Computed values

1. bare Ru(0001) versus amorphous SiO2 with 4.1 F per nm², initial uptake of tricarbonyl(trimethylenemethane)ruthenium after the inhibitor (dimethylamino)trimethylsilane (100 Pa; a layer with a one-molecule gap in each cell wherever it stays), precursor at 10 Pa: transition-state theory on rev-vdW-DF2//r2SCAN+rVV10 (no better than guessing on published processes) (remark: this method missed its lab check on sticking probabilities; first steps on ideal surfaces, not a film's selectivity; one patch of a glass that a learned potential made; the slab has a lower form; this approach missed its lab check on selectivity; uptake on Ru(0001) may be too high; uptake on fluorinated SiO2 is rough) log10 of the uptake rate on Ru(0001) over that on fluorinated SiO2 (150 °C) 22.4, log10 of the uptake rate on Ru(0001) over that on fluorinated SiO2 (250 °C) 18.8, log10 of the uptake rate on Ru(0001) over that on fluorinated SiO2 (350 °C) 16.3